With SevenNet-0 (machine-learned potential), we obtain for monoclinic Al5CuNi4 (C2/m, monoclinic) a formation energy of -0.57 eV per atom. Calculations on the (001) surface of wolframite InTaO4 (P2/c) (10.3 Å film) with GGA-PBEsol yield a surface energy of 1.42 J/m². With r2SCAN meta-GGA, we obtain for V_K× in rhombohedral KInS2 (R-3m, rhombohedral) (28-atom cell) a net spin moment of the cell of 1 μB and a largest spin moment on one atom of 0.060 μB. Calculations on the (0001) surface of SiGe (R-3m) (6.5 Å film, hydrogen-capped) with DFT-LDA yield an electron affinity of 3.73 eV.